Simulation summary

Q: What does r2SCAN meta-GGA give for Co substituting for Al at the Σ11 (113)[1$\bar{1}$0] symmetric tilt grain boundary of L1₂ Al$_{3}$Sc (0.9 at/nm² of solute) (remark: the solute's site lies off the boundary plane; the functionals differ on the solute's moment)?
A: The local magnetic moment on the Co solute is 1.53 μ_B.